## triclinic Bi14 Br16 Pd1 [#2]
r²SCAN+rVV10 results
bismuth 6s occupation number per atom: 1.9
bismuth 6s band centre (filled states only, valence band top at zero): -10.16 eV
bismuth 6p occupation number per atom: 2.6
palladium 4d occupation number per atom: 9.3
palladium 4d band centre (filled states only, valence band top at zero): -2.51 eV
bromine 4p occupation number per atom: 5.4